At the r2SCAN with HSE06 band edges level, a fluorine dopant on an oxygen site (FO) in Ba2ZnO3 (C2/c) (8f site at (0.18, 0.33, 0.87), most favorable growth conditions for the defect) shows a formation energy with Fermi level in mid gap of 0.26 eV. According to DFT-r2SCAN, the 193Ir Mössbauer spectrum of Ca6IrZn2 (P2_1/c) has a quadrupole splitting (Ir) of 0.91 mm/s, a field gradient Vzz (Ir) of 5.60 ×10²¹ V/m² and a field gradient's asymmetry (Ir) of 0.55. According to r2SCAN with HSE06 band edges, a tantalum antisite on the bismuth site (TaBi) in Bi7Ta3O18 (P1) (1a site, fractional coordinates 0.62, 0.8, 0.62, growth limit where the defect forms most readily) (remark: further charges may be stable) has a formation energy with Fermi level in mid gap of 0.49 eV. According to r2SCAN + SOC, PdCrS2 (P63/mmc) has an orbital moments (spins along [120], Cr) of -0.012 μB and an orbital moments (spins along a, Cr) of -0.008 μB. According to DFT-r2SCAN, the 197Au Mössbauer spectrum of CaLaMg2Au4 (P4/mmm) has a quadrupole splitting (Au) of 0.16 mm/s, a field gradient Vzz (Au) of 1.46 ×10²¹ V/m² and a field gradient's asymmetry (Au) of 0.64. According to r2SCAN with HSE06 band edges, Fe on Mg's site in Mg2GaSbN4 (Pmn21) (in equilibrium with the phases into which the crystal would decompose) has a formation energy with Fermi level in mid gap of 0.44 eV. At the DFT-r2SCAN level, PtAgSn2 (P-3m1) shows a field gradient Vzz (Pt) of -5.58 ×10²¹ V/m² and a field gradient's asymmetry (Pt) of 0.00. According to HSE06 + SOC, indium(III) oxide (Pnma) has a undoped Seebeck coefficient (a, 900 K) of -815 μV/K, a undoped Seebeck coefficient (b, 900 K) of -861 μV/K and a undoped Seebeck coefficient (c, 900 K) of -872 μV/K. According to r2SCAN + SOC, holes in barium trimolybdate (P2_1/c) (remark: The holes are so heavy that they may hop rather than move in bands, which the calculation assumes) has a highest power factor over relaxation time (300 K) of 3.9 ×10¹⁰ W/(m K² s). According to DFT-r2SCAN, the 193Ir Mössbauer spectrum of Li3IrO4 (C2/m) has a quadrupole splitting (Ir) of 1.16 mm/s, a field gradient Vzz (Ir) of 7.04 ×10²¹ V/m² and a field gradient's asymmetry (Ir) of 0.67. According to r2SCAN + SOC, Mg2FeNbO6 (R3) has a magnetic anisotropy constant of -0.12 MJ/m³ and a magnetic anisotropy energy of -0.079 meV per magnetic atom. According to r2SCAN + SOC, Fe6Ni5Pt (Cmmm) has an orbital moments (spins along c, Pt) of 0.082 μB and an orbital moments (spins along b, Pt) of 0.081 μB. According to HSE06 + SOC, Ag2CuSbS4 (I-42m) has a undoped conductivity over relaxation time (600 K) of 0.0057 ×10¹⁸ per Ω m s and a undoped conductivity over relaxation time (900 K) of 0.097 ×10¹⁸ per Ω m s. At the r2SCAN + SOC level, LaCo2Cu (R3m) shows an orbital moments (spins along c, La) of -0.011 μB and an orbital moments (spins along a, La) of -0.004 μB. At the r2SCAN + SOC level, Hf3Fe8Ir (R3m) shows an orbital moments (spins along c, Ir) of 0.186 μB and an orbital moments (spins along a, Ir) of 0.165 μB. According to r2SCAN+rVV10, Ba2HgNpS6 (P21/c) has a field gradient Vzz (Hg) of -38.0 ×10²¹ V/m² and a field gradient's asymmetry (Hg) of 0.14. At the r2SCAN+U shifted to the HSE06 gap level, Li4FeO4 (P-1) shows a direct absorption at 589 nm of 14 per μm. At the r2SCAN+rVV10 with HSE06 band edges level, GeBi2Te4/WSi2N4 bilayer (remark: this method failed a lab check: barrier for holes) shows a hole barrier from the lower sheet into the upper of -0.407 eV. At the r2SCAN with HSE06 band edges level, interstitial Ge in K2NiF4-type Ca2GeO4 (I4/mmm) (in the growth that favours it most) shows a formation energy with Fermi level at valence band top (charge +2) of -0.15 eV and a formation energy with Fermi level at valence band top (charge +1) of 3.26 eV. According to DFT-r2SCAN, Co2ZnGa5 (P4_2/m) has a spin wave stiffness of 794 meV Å² and an exchange stiffness of 2.4 pJ/m. At the DFT-HSE06 level, an oxygen dopant on an arsenic site (OAs) in α-BaZn2As2 (4c (0.35, 0.25, 0.04)) shows a transition level above valence band (+1/-1) of 0.59 eV and a transition level below conduction band (+1/-1) of 0.19 eV. According to r2SCAN + SOC, Fe2Ga (Pnma) has an orbital moments (spins along a, Ga) of -0.002 μB and an orbital moments (spins along c, Ga) of -0.001 μB. According to DFT-r2SCAN, the 197Au Mössbauer spectrum of C15 NaAu2 has a quadrupole splitting (Au) of -3.18 mm/s, a field gradient Vzz (Au) of -30.0 ×10²¹ V/m² and a field gradient's asymmetry (Au) of 0.00. According to r2SCAN with HSE06 band edges, a chlorine dopant on an oxygen site (ClO) in rutile (titania) (under the most favorable growth conditions for the defect) (remark: further charges may be stable) has a formation energy with Fermi level at valence band top (charge +1) of -1.16 eV.